{"compound": "Mo_Ru defect 4.6 Å below the Ru(10-10) surface", "method": "rev-vdW-DF2", "height of Mo relative to the top atomic plane of the clean surface [Å]": -4.58, "deviation of the molybdenum atom from the regular lattice position [Å]": 0.01, "closest molybdenum–ruthenium contact distance [Å]": 2.66, "Bader charge on Mo [e]": 0.75, "maximum host-atom displacement [Å]": 0.03}